| Crystal | Symmetry | Case | Method | Result |
|---|---|---|---|---|
| cubic Ir3HoB | Pm-3m, #221 | - | r²SCAN | density 17.04 g/cm³; states at Fermi level 0.46 per eV per atom |
| trigonal Ti2LiS3Cl3 | P-31m, #162 | - | rev-vdW-DF2 | density 2.84 g/cm³; energy above competing phases 10 meV/atom |
| CsMnTe2 | I-4m2 | - | HSE | density 4.71 g/cm³ |
| NiMn2Sb2O10 | P42/mnm | - | r²SCAN+U | density 6.11 g/cm³; energy above competing phases 37 meV/atom |
| GaHF4 | P21/c | - | r²SCAN+rVV10 | density 4.02 g/cm³; energy above competing phases 11 meV/atom; cohesive energy 4.00 eV/atom |
| trigonal Bi5Sn3Sc | P3m1, #156 | - | r²SCAN+rVV10 | density 7.93 g/cm³; energy above competing phases 123 meV/atom; cohesive energy 3.11 eV/atom; states at Fermi level 0.54 per eV per atom |
| hexagonal Mn3Hf2Si | P63/mmc, #194 | - | r²SCAN | density 10.11 g/cm³; energy above competing phases 49 meV/atom; cohesive energy 4.92 eV/atom; states at Fermi level 0.65 per eV per atom |
| hexagonal BiGdO3 | P63/mmc, #194 | - | r²SCAN | density 8.20 g/cm³; energy above competing phases 192 meV/atom; cohesive energy 5.31 eV/atom |
| monoclinic NbNi2O5 | P2/c, #13 | - | r²SCAN+U | density 5.68 g/cm³; energy above competing phases 23 meV/atom |
| triclinic ScCuSrF6 | P-1, #2 | - | r²SCAN | density 4.09 g/cm³; energy above competing phases 89 meV/atom; cohesive energy 5.20 eV/atom |
| rhombohedral ordered Sn0.75Ge0.25Te | R-3m, #166 | - | r²SCAN+rVV10 | density 6.26 g/cm³; cohesive energy 3.24 eV/atom; states at Fermi level 0.172 per eV per atom |
| monoclinic AgTmKO2 | P21/m, #11 | - | r²SCAN | density 7.25 g/cm³; energy above competing phases 45 meV/atom; states at Fermi level 0.05 per eV per atom |
| trigonal PtAg2Se3 | P-31m, #162 | non-spin-polarized | r²SCAN+rVV10 | density 7.90 g/cm³; cohesive energy 3.64 eV/atom |
| In2Ga3N5 | P21 | - | r²SCAN | density 6.56 g/cm³; energy above competing phases 19 meV/atom; cohesive energy 4.14 eV/atom |
| monoclinic IrBaO4 | Pm, #6 | - | r²SCAN | density 7.44 g/cm³; energy above competing phases 127 meV/atom; cohesive energy 4.95 eV/atom |
| monoclinic Sb3Te7 | C2, #5 | - | r²SCAN+rVV10 | density 6.37 g/cm³; energy above competing phases 7 meV/atom; cohesive energy 2.68 eV/atom; states at Fermi level 0.08 per eV per atom |
| hexagonal Ni3Co | P63/mmc, #194 | - | r²SCAN | density 9.21 g/cm³; energy above competing phases 37 meV/atom; cohesive energy 4.65 eV/atom; states at Fermi level 1.29 per eV per atom |
| monoclinic MnLa2SrO6 | Pc, #7 | - | r²SCAN+U | density 6.09 g/cm³; energy above competing phases 83 meV/atom |
| trigonal GeC2Br2 | P-3m1, #164 | - | r²SCAN+D4 | density 3.74 g/cm³; energy above competing phases 38 meV/atom; states at Fermi level 0.01 per eV per atom |
| Lu3CuO5 | P21/m | - | r²SCAN | density 8.61 g/cm³; energy above competing phases 105 meV/atom; cohesive energy 6.65 eV/atom |
| FePtIrTe5 | P3m1 | - | r²SCAN | density 8.35 g/cm³; energy above competing phases 71 meV/atom; cohesive energy 3.87 eV/atom; states at Fermi level 0.21 per eV per atom |
| CaBi2TeSe3 | Pm | - | r²SCAN | density 6.39 g/cm³; energy above competing phases 48 meV/atom; cohesive energy 3.25 eV/atom |
| hexagonal Co4SbTe3 | P63/mmc, #194 | - | r²SCAN | density 8.30 g/cm³; energy above competing phases 97 meV/atom; cohesive energy 3.57 eV/atom; states at Fermi level 0.34 per eV per atom |
| monoclinic Mg3Ba2O5 | C2/m, #12 | - | r²SCAN | density 4.92 g/cm³; energy above competing phases 122 meV/atom; cohesive energy 5.11 eV/atom |
| cubic Co8Mn3Si5 | Pm-3m, #221 | - | r²SCAN | density 7.46 g/cm³; energy above competing phases 5 meV/atom; cohesive energy 4.91 eV/atom; states at Fermi level 0.19 per eV per atom |
| orthorhombic InPd3Si4 | Imm2, #44 | - | r²SCAN | density 6.18 g/cm³; energy above competing phases 94 meV/atom; cohesive energy 4.50 eV/atom; states at Fermi level 0.24 per eV per atom |
| monoclinic RuBa3O5 | C2/m, #12 | - | r²SCAN | density 6.57 g/cm³; energy above competing phases -6 meV/atom; cohesive energy 5.36 eV/atom; states at Fermi level 0.22 per eV per atom |
| CuAuCrO5 | P21/m | - | r²SCAN+U | density 5.83 g/cm³; energy above competing phases 61 meV/atom; states at Fermi level 0.22 per eV per atom |
| monoclinic Ni3La7Ca2N9 | C2/m, #12 | - | r²SCAN | density 6.21 g/cm³; energy above competing phases 21 meV/atom; cohesive energy 5.45 eV/atom; states at Fermi level 0.31 per eV per atom |
| tetragonal BiTiLa | P4/nmm, #129 | - | r²SCAN | density 7.89 g/cm³; energy above competing phases 259 meV/atom; cohesive energy 4.25 eV/atom; states at Fermi level 0.65 per eV per atom |
| Ru2WO7 | Cmmm | - | r²SCAN+rVV10 | density 6.50 g/cm³; energy above competing phases 318 meV/atom; cohesive energy 5.53 eV/atom; states at Fermi level 0.29 per eV per atom |
| orthorhombic FeMn2WZr2 | Cmcm, #63 | - | r²SCAN | density 9.03 g/cm³; energy above competing phases 88 meV/atom; cohesive energy 5.16 eV/atom; states at Fermi level 0.93 per eV per atom |